First-principles data

Q: What does DFT-r2SCAN give for Y₂Ni₂Au (space group Cmmm)?
A: The ε2^inter(3 eV) is 10 and the ε2^inter(5 eV) is 6.3.